When a rhombohedral Al2O3(01-12)/tetragonal BaO2(110) heterostructure is calculated with r2SCAN+rVV10 with HSE06 band edges, the valence band offset ΔEv (positive if lower in BaO2) is -1.06 eV and the conduction band offset ΔEc (positive if lower in BaO2) is 3.28 eV.
When an orthorhombic YCuS2(100)/cubic SrS(100) heterostructure is calculated with r2SCAN+rVV10 with HSE06 band edges, the valence band offset ΔEv (positive if lower in SrS) is 0.0951 eV and the conduction band offset ΔEc (positive if lower in SrS) is -0.670 eV.
When a trigonal Ge2Sb2Te5(0001)/orthorhombic Au2O3(110) heterostructure is calculated with r2SCAN+rVV10 with HSE06 band edges, the valence band offset ΔEv (positive if lower in Au2O3) is 1.14 eV and the conduction band offset ΔEc (positive if lower in Au2O3) is -1.03 eV.
We ran r2SCAN+rVV10 with HSE06 band edges on a cubic TiPtGe(110)/tetragonal BaTiO3(100) heterostructure and found that its valence band offset ΔEv (positive if lower in BaTiO3) is 3.05 eV and its conduction band offset ΔEc (positive if lower in BaTiO3) is 1.27 eV.
When I4/mmm Ba2ZnN2(001) on P4mm BaTiO3(100) is calculated with r2SCAN+rVV10 with HSE06 band edges, the valence band offset ΔEv (positive if lower in BaTiO3) is 1.07 eV and the conduction band offset ΔEc (positive if lower in BaTiO3) is -1.03 eV.
We ran r2SCAN+rVV10 with HSE06 band edges on P63/mmc LiO(0001) on P-3c1 Mg4Nb2O9(0001) and found that its valence band offset ΔEv (positive if lower in Mg4Nb2O9) is 2.88 eV and its conduction band offset ΔEc (positive if lower in Mg4Nb2O9) is 1.99 eV.
When a cubic Ar(110)/orthorhombic MgTe2O5(001) heterostructure is calculated with r2SCAN+rVV10 with HSE06 band edges, the valence band offset ΔEv (positive if lower in MgTe2O5) is -5.80 eV and the conduction band offset ΔEc (positive if lower in MgTe2O5) is 1.34 eV.
We ran r2SCAN+rVV10 with HSE06 band edges on a rhombohedral CaCO3(0001)/hexagonal MoSe2(0001) heterostructure and found that its valence band offset ΔEv (positive if lower in MoSe2) is -1.64 eV and its conduction band offset ΔEc (positive if lower in MoSe2) is 4.10 eV.